DFT results

With ωB97M-V/SMD//B3LYP-D4, we obtain for the second transition state in the aqueous oxidation of the Si-Si bond of Si(AsH2)(SiH3)(OH)-SiH3 (a cluster model of silicon with arsenic) by HO2⁻ (3 further explicit waters, etchant at 1 mol/L, multistep oxidation; at this point: Si-O forms, Si-Si breaks, O-O breaks and H transfer) a Si(central)–Si(leaving) Wiberg index of 0.70, an IAO-derived charge of the silicon center of 0.87 e and an IAO charge on the leaving Si of 0.28 e.

With ωB97M-V/SMD//B3LYP-D4, we obtain for the second transition state in the aqueous cleavage of the Si-Si bond of Si(OH)F2-SiH3 (a cluster model of silicon) by HF (3 further explicit waters, etchant at 1 mol/L, associative path; at this point: Si-Si breaks) a Si(central)–Si(leaving) Wiberg index of 0.21, an IAO-derived charge of the silicon center of 2.04 e and an IAO charge on the leaving Si of -0.23 e.